Simulation summary

orthorhombic Hf$_{3}$Co$_{2}$Ni$_{2}$Si$_{4}$ in Imm2
functional: r2SCAN
formation energy: -0.8 eV/atom

Mg7TaN2 in P-6m2
functional: r2SCAN
formation energy: -0.5 eV/atom